Computed values

At the r2SCAN level, a (113)-oriented TiRh₂Cu surface (P4₂/mmc, #131) shows a surface energy γ of 2.35 J/m².
According to r2SCAN, a (001)-oriented Sr₄Hf₃O₁₀ surface (I4/mmm, #139) has a surface energy γ of 0.92 J/m².
According to r²SCAN+U, Sc3TiO6 (Ia-3) has a bulk modulus of 186 GPa.
According to r2SCAN, Li₂Sc₂W₃TeO₁₆ (P2, #3) has an average volume per atom of 11.3 Å^3/atom.
According to r2SCAN, a (022̄1)-oriented Ti₆Ru₇Al surface (R3̄, #148) has a surface energy γ of 3.01 J/m².
At the r²SCAN0 level, Cs₁₅Ca₁₆PdI₁₆Br₃₂ (Cm, #8) shows an average volume per atom of 39.2 Å^3/atom.
According to r²SCAN+rVV10, Cs₄SnGeSi₂ (C2/c, #15) has an average volume per atom of 39.0 Å^3/atom.
According to r2SCAN, the (101̄4) surface of Sr₂NF (strontium nitride fluoride) (R3̄m, #166) has a surface energy γ of 0.55 J/m².
At the r2SCAN level, a (211)-oriented ScPt₂Zn surface (Fm3̄m, #225) shows a surface energy γ of 1.47 J/m².
According to HSE06, Na₄PtHf₄N₆ (P2/m, #10) has a calculated band gap of 0.00 eV.
According to r²SCAN+rVV10, PtInSn (F4̄3m, #216) has an average volume per atom of 21.9 Å^3/atom.
At the r2SCAN level, Ca2AlNbO6 (R3) shows a bulk modulus of 151 GPa.
At the r²SCAN+rVV10 level, NaWS3 (P-1) shows a formation energy per atom of -0.85 eV/atom.
According to r²SCAN+rVV10, BaSc₂Ta₂N₅ (R3̄m, #166) has an average volume per atom of 12.1 Å^3/atom.
According to r2SCAN, LaSc₁₈Hf₅N₂₄ (P3̄m1, #164) has a crystallographic density D_x of 6.45 g/cm3, a signed distance to the hull of all other phases (positive above) of 40 meV per atom, a crystal binding energy relative to isolated atoms of 6.77 eV/atom and a density of states at the Fermi level of 0.13 per eV per atom.
According to HSE06, TlAg₁₅Mg₈Ge₈Se₃₂ (P4̄, #81) has a formation energy per atom of -0.57 eV/atom.
According to r²SCAN+D4, a (0001)-oriented TiP₂O₆F₂ surface (P3̄m1, #164) has a surface energy γ of 0.13 J/m².
According to r2SCAN, Na₆Mg₇Pt₁₆ (Fm3̄m, #225) has a bulk modulus of 83 GPa.
At the r2SCAN level, ZnHfO₃ (R3c, #161) shows an average volume per atom of 11.5 Å^3/atom.
According to r2SCAN, Bi₂Ti₂O₇ (bismuth pyrotitanate) (Ima2, #46) has a G-modulus of 27 GPa and a Young's modulus of 76 GPa.
According to r2SCAN, a (100)-oriented SrCaCuScO₃S surface (P4/nmm, #129) has a surface energy γ of 0.89 J/m².
According to PBEsol, the (001) surface of ZrGeSi (Cmcm) has a work function Φ of 4.21 eV.
According to r²SCAN+U, CaNdNiTaO₆ (P2₁, #4) has a lowest optical phonon frequency at Γ of 84 cm^-1.
According to r2SCAN, TaW2Mo (C2/m) has a bulk modulus of 278 GPa.